{"formula": "initially bare 4H-SiC(11-20), after adsorbing 0.9 HBr per nm²", "case": "reaction HBr(g) → HBr(surface, split or whole), 1.07 nm² cell", "xc": "r2SCAN+rVV10", "remark": "this method missed its lab check on metals", "mean reaction energy (from zero up to this coverage) [eV]": -3.42}
{"formula": "bare InP(110) following nitrogen adsorption, 4.1 × 10¹⁴ cm⁻² N added", "case": "reaction NH3(g) → N(surface) + 3/2 H2(g), surface unit cell of 1.47 nm²", "xc": "RPBE//r2SCAN+rVV10", "remark": "r2SCAN+rVV10 missed its lab check on metals; a rebuilt layer, which a real surface needn't reach", "mean reaction energy (from zero up to this coverage) [eV]": 1.33}
{"formula": "initially bare Cu2O(111) after substitution of 4.8 O per nm², each by 2 Cl", "case": "reaction O(surface) + Cl2(g) → 2 Cl(surface) + 1/2 O2(g), surface unit cell of 1.24 nm²", "xc": "r2SCAN+rVV10", "remark": "not checked against measurements; a rebuilt layer, which a real surface needn't reach", "mean reaction energy (from zero up to this coverage) [eV]": -1.77}
{"formula": "rearranged form of fluorinated α-Al2O3(1-102), with terminal F and bridging F, after replacing 3.3 O per nm² by 2 F each", "case": "reaction O(surface) + F2(g) → 2 F(surface) + 1/2 O2(g), 1.22 nm² cell", "xc": "HSE06//r2SCAN+rVV10", "remark": "not checked against measurements; a rebuilt layer, which a real surface needn't reach", "mean reaction energy (from zero up to this coverage) [eV]": -4.70}
{"formula": "N/Nb(110) with 4.3 N atoms nm⁻² adsorbed on the originally clean surface", "case": "reaction 1/2 N2(g) → N(surface), surface unit cell of 0.92 nm²", "xc": "RPBE//r2SCAN+rVV10", "remark": "r2SCAN+rVV10 missed its lab check", "mean reaction energy (from zero up to this coverage) [eV]": -2.21, "mean reaction energy (from 3.3 per nm² up to this coverage) [eV]": -2.08}
{"formula": "initially bare Si(111), with adatoms and rest atoms (2×2), after adsorbing 10.4 F per nm²", "case": "reaction F(g) → F(surface), 1.53 nm² cell", "xc": "RPBE//r2SCAN+rVV10", "remark": "r2SCAN+rVV10 missed its lab check on metals; a rebuilt layer, which a real surface needn't reach", "mean reaction energy (from zero up to this coverage) [eV]": -5.19}
{"formula": "β-Si3N4(10-10) with 4.5 NH2 and 4.5 NH per nm², after replacing 0.8 NH2 per nm² by Br", "case": "reaction NH2(surface) + HBr(g) → Br(surface) + NH3(g), surface unit cell of 1.32 nm²", "xc": "RPBE//r2SCAN+rVV10", "remark": "not checked against measurements", "mean reaction energy (from zero up to this coverage) [eV]": -0.20}
{"formula": "bare ZrN(100) following oxygen adsorption, 2.4 × 10¹⁴ cm⁻² O added", "case": "reaction 1/2 O2(g) → O(surface), surface unit cell of 0.84 nm²", "xc": "r2SCAN+rVV10", "remark": "not checked against measurements; a rebuilt layer, which a real surface needn't reach", "mean reaction energy (from zero up to this coverage) [eV]": -3.68, "mean reaction energy (from 1.2 per nm² up to this coverage) [eV]": -3.72}
{"formula": "SrO-terminated tetragonal SrTiO3 (001), bare before modification, with 2.5 O/nm² substituted by 2 Br each", "case": "reaction O(surface) + Br2(g) → 2 Br(surface) + 1/2 O2(g), surface unit cell of 1.21 nm²", "xc": "HSE06//r2SCAN+rVV10", "remark": "not checked against measurements; a rebuilt layer, which a real surface needn't reach", "mean reaction energy (from zero up to this coverage) [eV]": -1.64}
{"formula": "S/Rh(111) with 1.3 S atoms nm⁻² adsorbed on the originally clean surface", "case": "reaction 1/2 S2(g) → S(surface), surface unit cell of 0.75 nm²", "xc": "RPBE//r2SCAN+rVV10", "remark": "r2SCAN+rVV10 missed its lab check; r2SCAN+rVV10's magnetism here may be an artefact", "mean reaction energy (from zero up to this coverage) [eV]": -2.61}
{"formula": "initially bare Ru(10-10), after adsorbing 13.1 F per nm²", "case": "reaction HF(g) → F(surface) + 1/2 H2(g), 0.92 nm² cell", "xc": "r2SCAN+rVV10", "remark": "this method missed its lab check; r2SCAN+rVV10's magnetism here may be an artefact", "mean reaction energy (from zero up to this coverage) [eV]": -0.44}
{"formula": "I/Al(100) with 3.1 I atoms nm⁻² adsorbed on the originally clean surface", "case": "reaction I(g) → I(surface), surface unit cell of 1.27 nm²", "xc": "r2SCAN+rVV10", "remark": "this method missed its lab check; a rebuilt layer, which a real surface needn't reach", "mean reaction energy (from zero up to this coverage) [eV]": -2.62}
{"formula": "Ge(111), each top Ge atom capped by one H, after adsorption of 9.6 H nm⁻²", "case": "reaction 1/2 H2(g) → H(surface), surface unit cell of 1.25 nm²", "xc": "HSE06//r2SCAN+rVV10", "remark": "r2SCAN+rVV10 missed its lab check on metals; a rebuilt layer, which a real surface needn't reach", "mean reaction energy (from zero up to this coverage) [eV]": 0.19, "mean reaction energy (from 6.4 per nm² up to this coverage) [eV]": 0.17}
{"formula": "Br/Mo(211) with 6.2 Br atoms nm⁻² adsorbed on the originally clean surface", "case": "reaction HBr(g) → Br(surface) + 1/2 H2(g), surface unit cell of 0.97 nm²", "xc": "rev-vdW-DF2//r2SCAN+rVV10", "remark": "r2SCAN+rVV10 missed its lab check; r2SCAN+rVV10's magnetism here may be an artefact", "mean reaction energy (from zero up to this coverage) [eV]": -2.36}
{"formula": "initially bare W(110), after adsorbing 4.7 S per nm²", "case": "reaction 1/2 S2(g) → S(surface), 0.85 nm² cell", "xc": "rev-vdW-DF2//r2SCAN+rVV10", "remark": "r2SCAN+rVV10 missed its lab check", "mean reaction energy (from zero up to this coverage) [eV]": -3.82, "mean reaction energy (from 3.5 per nm² up to this coverage) [eV]": -3.50}
{"formula": "GaN(0001) with a mixed termination of 75% Ga–OH and 25% Ga–H2O, after Br replaces 8.6 × 10¹⁴ OH per cm²", "case": "reaction OH(surface) + HBr(g) → Br(surface) + H2O(g), surface unit cell of 1.05 nm²", "xc": "HSE06//r2SCAN+rVV10", "remark": "not checked against measurements; a rebuilt layer, which a real surface needn't reach; the polar slab has an unscreened field; the starting surface has a lower form", "mean reaction energy (from zero up to this coverage) [eV]": -0.33, "mean reaction energy (from 5.7 per nm² up to this coverage) [eV]": 0.29}
{"formula": "F-modified AlN(0001) surface (3 F per 4 top Al) after exchanging 6.0 N per nm² for 3 F each", "case": "reaction N(surface) + 3 HF(g) → 3 F(surface) + NH3(g), surface unit cell of 1.00 nm²", "xc": "RPBE//r2SCAN+rVV10", "remark": "not checked against measurements; a rebuilt layer, which a real surface needn't reach; the polar slab has an unscreened field", "mean reaction energy (from zero up to this coverage) [eV]": -3.21, "mean reaction energy (from 4.0 per nm² up to this coverage) [eV]": -2.90}
{"formula": "rearranged form of fluorinated wurtzite ZnO(10-10), with F, after adsorbing 3.0 HF per nm²", "case": "reaction HF(g) → HF(surface, split or whole), 1.34 nm² cell", "xc": "RPBE//r2SCAN+rVV10", "remark": "not checked against measurements; a rebuilt layer, which a real surface needn't reach", "mean reaction energy (from zero up to this coverage) [eV]": 0.06, "mean reaction energy (from 1.5 per nm² up to this coverage) [eV]": 0.36}
{"formula": "N/Ag(111) with 13.9 N atoms nm⁻² adsorbed on the originally clean surface", "case": "reaction NH3(g) → N(surface) + 3/2 H2(g), surface unit cell of 0.86 nm²", "xc": "r2SCAN+rVV10", "remark": "this method missed its lab check; a rebuilt layer, which a real surface needn't reach; the slab may be too thin", "mean reaction energy (from zero up to this coverage) [eV]": 3.60}
{"formula": "I/Au(100) with 11.9 I atoms nm⁻² adsorbed on the originally clean surface", "case": "reaction 1/2 I2(g) → I(surface), surface unit cell of 1.34 nm²", "xc": "RPBE//r2SCAN+rVV10", "remark": "r2SCAN+rVV10 missed its lab check; a lower structure may exist; a rebuilt layer, which a real surface needn't reach", "mean reaction energy (from zero up to this coverage) [eV]": -0.33, "mean reaction energy (from 8.9 per nm² up to this coverage) [eV]": -0.28}
{"formula": "initially bare NiSi(010), in the setting Pnma, whose b is the shortest axis, after adsorbing 0.9 O per nm²", "case": "reaction O(g) → O(surface), 1.13 nm² cell", "xc": "r2SCAN+rVV10", "remark": "not checked against measurements; a rebuilt layer, which a real surface needn't reach; the starting surface has a lower form", "mean reaction energy (from zero up to this coverage) [eV]": -6.61}
{"formula": "rearranged F-containing amorphous HfO2 after adsorption of 6.7 HF/nm²", "case": "reaction HF(g) → HF(surface, split or whole), surface unit cell of 1.20 nm²", "xc": "RPBE//r2SCAN+rVV10", "remark": "not checked against measurements; a rebuilt layer, which a real surface needn't reach; one patch of a glass that a learned potential made", "mean reaction energy (from 5.0 per nm² up to this coverage) [eV]": -0.57}
{"formula": "O/Pd(111) with 3.8 O atoms nm⁻² adsorbed on the originally clean surface", "case": "reaction 1/2 O2(g) → O(surface), surface unit cell of 0.79 nm²", "xc": "rev-vdW-DF2//r2SCAN+rVV10", "remark": "r2SCAN+rVV10 missed its lab check; its electronic state is in doubt; r2SCAN+rVV10's magnetism here may be an artefact", "mean reaction energy (from zero up to this coverage) [eV]": -1.40, "mean reaction energy (from 1.3 per nm² up to this coverage) [eV]": -1.41}
{"formula": "hydroxylated MgO(111) surface (13.1 bridging OH per nm²) after substitution of 13.1 OH per nm² with F", "case": "reaction OH(surface) + HF(g) → F(surface) + H2O(g), surface unit cell of 0.92 nm²", "xc": "RPBE//r2SCAN+rVV10", "remark": "not checked against measurements", "mean reaction energy (from zero up to this coverage) [eV]": -0.77, "mean reaction energy (from 9.8 per nm² up to this coverage) [eV]": -0.52}